Simulation summary

r2SCAN+D4 gives TiO4Se (C2/m, No. 12) (remark: without LO-TO splitting) a highest phonon wavenumber at q = 0 (without LO–TO splitting) of 933 cm⁻¹. r2SCANh gives W3Lu2O12 (C2/c, No. 15) (remark: without LO-TO splitting) a highest phonon wavenumber at q = 0 (without LO–TO splitting) of 971 cm⁻¹.